DFT results

Q: What does WC give for the Bi1 Sc5(010) surface (Cmmm) (20.9 Å thick film)?
A: The average DOS within approximately ±0.2 eV of the Fermi level is 1.962 states/eV per atom.

Q: What does r2SCAN+SOC give for the Pd1 Te5(100) surface (P2/m) (10.2 Å thick film)?
A: The average DOS within approximately ±0.2 eV of the Fermi level is 0.524 states/eV per atom.

Task: estimate the PBEsol result for the (010) surface of Au3Ag4 (Immm) (6.1 Å film) (remark: doubtful).
Answer: average DOS within approximately ±0.2 eV of the Fermi level 0.342 states/eV per atom

Q: What does LDA give for the Co1 Ru4 Ta2 Ti3(110) surface (P4mm) (6.4 Å thick film)?
A: The average DOS within approximately ±0.2 eV of the Fermi level is 0.817 states/eV per atom.

Q: What does r2SCAN+SOC give for the Ag1 Pt5 Zn6(010) surface (Cmmm) (12.0 Å thick film)?
A: The average DOS within approximately ±0.2 eV of the Fermi level is 0.343 states/eV per atom.

Task: estimate the PBEsol result for the (10-10) surface of Sc3NiAl3Si2 (P-62m) (11.3 Å film).
Answer: average DOS within approximately ±0.2 eV of the Fermi level 0.364 states/eV per atom

Q: What does PBEsol give for As2 Fe1 Rh1 Sr1 (I-4m2)?
A: The average DOS within approximately ±0.2 eV of the Fermi level is 0.484 states/eV per atom, the GH is 43.04 GPa, the E_Hill is 110.6 GPa, the C11 is 180.1 GPa, the C12 is 71.62 GPa and the C13 is 60.07 GPa.

Q: What does r2SCAN give for the (10-10) surface of Ti3Ni3Ge2Si (P-62m) (21.3 Å film)?
A: The average DOS within approximately ±0.2 eV of the Fermi level is 0.710 states/eV per atom.

Q: What does rev-vdW-DF2 give for hexagonal close-packed Al?
A: The average DOS within approximately ±0.2 eV of the Fermi level is 0.407 states/eV per atom and the mean Fermi speed is 15.04 10⁵ m/s.

Task: estimate the PBEsol result for the As1 Co1 Nb4(101) surface (P4/mcc) (3.9 Å thick film).
Answer: average DOS within approximately ±0.2 eV of the Fermi level 1.006 states/eV per atom

Task: estimate the optB86b-vdW result for the Ru2 Y3 Zn1(110) surface (P4/mmm) (9.6 Å thick film) (remark: doubtful).
Answer: average DOS within approximately ±0.2 eV of the Fermi level 0.817 states/eV per atom

Task: estimate the PBEsol result for the (001) surface of HfZr2C3 (I4/mmm) (13.9 Å film).
Answer: average DOS within approximately ±0.2 eV of the Fermi level 0.131 states/eV per atom

Q: What does HSE06 give for WRh3 (I4/mmm)?
A: The average DOS within approximately ±0.2 eV of the Fermi level is 0.451 states/eV per atom.

Q: What does r2SCAN+rVV10 give for the Al3 Cr1 La2(10-10) surface (P6_3/mmc) (14.8 Å thick film)?
A: The average DOS within approximately ±0.2 eV of the Fermi level is 0.564 states/eV per atom, the near-EF spin polarization is 13.30 % and the largest atomic spin magnetic moment is 3.733 Bohr magnetons.

Q: What does r2SCAN give for the Cu1 Pt5(110) surface (C2/m) (5.3 Å thick film)?
A: The average DOS within approximately ±0.2 eV of the Fermi level is 1.401 states/eV per atom.

Task: estimate the SG4 result for the (010) surface of YAu6Al (C2/m) (10.8 Å film) (remark: doubtful).
Answer: average DOS within approximately ±0.2 eV of the Fermi level 0.312 states/eV per atom

Q: What does PBEsol give for the Al2 H2 Sr1(11-20) surface (P-3m1) (13.5 Å thick film)?
A: The average DOS within approximately ±0.2 eV of the Fermi level is 0.291 states/eV per atom.

Q: What does HISS give for the (110) surface of CaLa2Pt2PdSn3 (Amm2) (7.9 Å film) (remark: doubtful)?
A: The average DOS within approximately ±0.2 eV of the Fermi level is 0.425 states/eV per atom.

Task: estimate the HSE06 result for the Hf1 Mg1 Sn2(11-20) surface (R-3m) (8.3 Å thick film).
Answer: average DOS within approximately ±0.2 eV of the Fermi level 0.399 states/eV per atom

Task: estimate the r2SCAN result for the (110) surface of CoPt3Cu2 (Pmm2) (8.7 Å film).
Answer: average DOS within approximately ±0.2 eV of the Fermi level 0.691 states/eV per atom, near-EF spin polarization -34.32 % and largest atomic spin magnetic moment 2.265 Bohr magnetons

Q: What does r2SCAN+SOC give for Ga1 Ti3 Zn2 (P4/mmm)?
A: The average DOS within approximately ±0.2 eV of the Fermi level is 0.910 states/eV per atom.

Task: estimate the optB86b-vdW result for the (100) surface of PtTe5 (Cmmm) (8.2 Å film) (remark: doubtful).
Answer: average DOS within approximately ±0.2 eV of the Fermi level 0.624 states/eV per atom

Task: estimate the r2SCAN+rVV10 result for the (111) surface of Sc6Al2O (Fm-3m) (5.1 Å film).
Answer: average DOS within approximately ±0.2 eV of the Fermi level 1.203 states/eV per atom

Q: What does HSEsol give for Co1 Ge4 Ni1 Ru2 (Cm)?
A: The average DOS within approximately ±0.2 eV of the Fermi level is 0.320 states/eV per atom.